Calculated properties

Within RPBE + harmonic transition-state theory on rescaled rev-vdW-DF2 geometries and vibrations, carbon outdiffusion at the molybdenum (110) surface (1.8 C atoms/nm², from its most stable site 2.15 to 4.3 Å deep to that up to 2.15 Å deep) is found to have a log₁₀(k/s⁻¹) at 200 °C of -2.5, a log₁₀(k/s⁻¹) at 300 °C of 0.2 and a log₁₀(k/s⁻¹) at 400 °C of 2.2.
Within HISS, a complex of added hydrogen and a trivalent carbon center (back-bonded to three Si) near the interface in structural model 3 of SiO₂-covered polar-face 4H-SiC (0.9 Å into the 4H-SiC from interface 2, the C face, (000-1), of 4H-SiC against SiO2) (remark: one site in one model; a lower structure may be missing; the same calculation in HSE06 missed its lab check) is found to have an Eb(H) at constant q = 0 (vs. free H atom, Eb > 0 means bound) of 4.50 eV, an energy released on capture of an isolated hydrogen atom from vacuum (EF − EV = 0 in 4H-SiC) of 4.50 eV, a binding energy with respect to free atomic hydrogen for a mid-gap Fermi level in 4H-SiC (positive means favourable) of 4.50 eV and an Eb vs. free H atom (EF = Ec of 4H-SiC, > 0 if bound) of 3.07 eV.